First-principles data

According to DFT (LDA), substitutional Bi on the Pb site in NaHgPbSb (F-43m, cubic) (6.25% Bi) has a calculated gap between filled and empty levels of 0.000 eV.